Calculated properties

crystal	space group	method	remark	calculated layer band gap [eV]
C15H12CoN6O3	P-1	HSE06	-	3.05
terbium tritelluride	Cmcm	r2SCAN+rVV10	4f levels left out	0.00
Ba2SeI2	R-3m	HSE06	-	3.82
Sc3OCl7	P3m1	HSE06	-	4.97